Computed values

* zero-bias junction of FE ZrO2(001) (Pca2_1) with Ti-terminated TiN(111) on both sides, 8 cation planes thick, rock-salt TiN strained to fit the film, abrupt single-domain model, polarization counted from cubic fluorite, with 1/2 O removed and 1/2 N added for each outermost cation at its top interface, at the bottom electrode: LDA on r2SCAN+rVV10 geometries (remark: the same calculation in r2SCAN+rVV10 missed its lab check; a band edge is near the Fermi level in r2SCAN+rVV10, so carriers may spill into the film; electrons in the film probably pin an interface's barrier; includes any change in the interface's bonding) Φn(P away from electrode) − Φn(P toward electrode) 0.47 eV